| formula | space group | method | result |
|---|---|---|---|
| CaCo5O10 | P1 | r2SCAN+U | volume 10.2 Å3/atom |
| F4TbTl(11-20) | P3m1 | r2SCAN meta-GGA | surface energy 0.42 J m⁻² |
| SrO2 | C2/c | r2SCAN+rVV10 | B0 73 GPa |
| In5Se2S4 | R-3m | r2SCAN meta-GGA | modulus of rigidity 13 GPa; Young's modulus 35 GPa |